Simulation summary

Formula, System, Theory, Remark, Result
"a-InGaZnO4 (low density, 4.75 g/cc)", "In atom (bonded to 5 O; to 6 O without the defect; 2.42 Å from the defect) at an O vacancy (charge +2; the missing O was bonded to 2 In and 1 Zn; nearest metals In at 2.2 Å, Zn at 2.3 Å, In at 2.4 Å, Ga at 3.2 Å and In at 3.5 Å)", LAK on r²SCAN geometries, "such values missed their lab check, which had only other elements; a learned potential made the glass; includes a lasting rearrangement of the glass; the sign means little, as η is near 1", ¹¹⁵In nuclear quadrupole coupling constant (C_Q) -154 MHz
amorphous In-Ga-Zn oxide (In:Ga:Zn = 2:1:1), "In atom (bonded to 5 O; 3.17 Å from the defect) at interstitial H (charge +1; as a hydroxyl; nearest metals Ga at 2.3 Å, Zn at 2.5 Å, In at 2.7 Å, Ga at 2.7 Å and Zn at 2.8 Å)", HSE06 on r²SCAN geometries, "such values missed their lab check, which had only other elements; a learned potential made the glass", ¹¹⁵In nuclear quadrupole coupling constant (C_Q) 163 MHz
amorphous-phase In2O3, "In atom (bonded to 4 O; to 5 O without the defect; 2.37 Å from the defect) at an O vacancy holding one H (charge +1; as H on metal; the missing O was bonded to 4 In; nearest metals In at 2.0 Å, In at 2.1 Å, In at 2.4 Å, In at 2.4 Å and In at 3.7 Å)", r²SCAN, "such values missed their lab check, which had only other elements; a learned potential made the glass; the sign means little, as η is near 1", ¹¹⁵In nuclear quadrupole coupling constant (C_Q) 226 MHz; asymmetry parameter η of the electric field gradient tensor 0.97